DFT results

* MgZnGa (space group P63/mmc): r2SCAN+SOC enthalpy of formation -0.1 eV per atom
* Pt4SeS5Te2 (space group P1): r2SCAN+D3(BJ) electronic density of states near the Fermi level (within about 0.4 eV) 0.204 states/eV per atom
* RbCl3 (space group R-3m): PBEsol (remark: doubtful) hole effective mass mh* harmonically averaged over directions 2.178 m0
* ZnTl3AsSe4 (space group P1), -1% biaxial strain in the (001) plane: TM calculated band-gap energy 0.3 eV
* ZrV2S4 (space group Cm): r2SCAN maximum site-projected spin moment 2.310 μB
* MoMnFeZn (space group F-43m): PBEsol cell volume per atom 12 Å^3/atom
* KVN2 (space group Fd-3m): SG4 (remark: without LO-TO splitting) maximum zone-center phonon frequency (no LO-TO splitting) 1085 cm⁻¹
* Ag12CuAu (space group Cmmm), ε_[100] = -1%, uniaxial: PBEsol electronic density of states near the Fermi level (within about 0.4 eV) 0.265 states/eV per atom
* Mg2Hg4Se5S (space group P1): HSE06 electron effective mass 0.08 m0
* demicheleite-(I) (BiSI) (space group Pnma): LDA electron effective mass 0.28 m0
* B11 TiAu (space group P4/nmm), under biaxial strain of -2% in the (001) plane: r2SCAN out-of-plane strain ε⊥ for the (001) orientation 2.800 %
* Pb3Hg2S3Te2 (space group I-4m2): PBEsol enthalpy of formation -0.2 eV per atom
* K2CeAg2S4 (space group C2/m), -1.5% uniaxial strain along [001]: r2SCAN E(ε) − E(0) 0.960 meV/atom, tension-positive uniaxial stress -0.724 GPa
* Sr2FeIr4Ge3 (space group P-4m2), ε_[110] = -1.5%, uniaxial: OFR2 electronic density of states near the Fermi level (within about 0.2 eV) 0.560 states/eV per atom, spin polarization P close to the Fermi level -32.86 %, maximum site-projected spin moment 2.894 μB
* Cd5MgSe4Te2 (space group P3m1), +0.8% uniaxial strain along [11-20]: HSE06 calculated band-gap energy 1.0 eV
* TcCuF6 (space group R-3): r2SCAN cell volume per atom 12 Å^3/atom
* Ru4NiRh3Co6 (space group Pm): r2SCAN (remark: doubtful) enthalpy of formation 0.1 eV per atom
* Cs2RbKCd4Sb4 (space group C2/m), pressure: 4 GPa: r2SCAN unit-cell parameter a 21.78 Å, length of lattice vector b 4.767 Å, c 8.249 Å, density ρ 5.560 g/cm3, mean NN distance 3.062 Å, shortest Cs–neighbor distance in the first coordination shell 3.820 Å
* Ta2CrFe (space group P4/mmm): r2SCAN (remark: doubtful: the run may have ended in a false, metastable or unconverged electronic or spin state) electronic density of states near the Fermi level (within about 0.4 eV) 0.672 states/eV per atom, spin polarization P close to the Fermi level 3.69 %, maximum site-projected spin moment 1.454 μB, ΔE vs. Fm-3m order -9.395 meV/atom
* Hf4Ni3 (space group P6/mmm): r2SCAN elastic stiffness coefficient c33 237.3 GPa, elastic stiffness coefficient c44 44.90 GPa, ν_VRH 0.308, longitudinal wave speed cL in a polycrystal 4.279 km s⁻¹, vt (polycrystal) 2.253 km s⁻¹, θD from the mean sound velocity 296.2 K
* ordered SnSe0.5Te0.5, 2D sheet, biaxial in-plane strain ε = -2.4%: HSE06 mean NN distance 2.820 Å, height difference Δz between the highest and lowest atoms 9.258 Å, shortest Se–neighbor distance in the first coordination shell 2.744 Å, maximum first-shell Se–neighbour separation r_max 2.832 Å
* Ca2Pd3AgGa4 (space group P-4m2), under biaxial strain of +0.5% in the (001) plane: r2SCAN unit-cell parameter a 4.212 Å, c 10.83 Å, density ρ 6.795 g/cm3, mean NN distance 2.665 Å, shortest Ga–neighbor distance in the first coordination shell 2.492 Å, maximum first-shell Ga–neighbour separation r_max 2.574 Å
* Rb3OsSe4 (space group I4/mmm): HSE06 (remark: doubtful: it includes the strain energy of another functional's geometry) enthalpy of formation -0.5 eV per atom
* CoNi4Fe3 (space group I4/mmm), with the lattice vectors of CoPt4Fe3: PBEsol (remark: doubtful) electronic density of states near the Fermi level (within about 0.4 eV) 1.009 states/eV per atom, spin polarization P close to the Fermi level -64.21 %, maximum site-projected spin moment 2.991 μB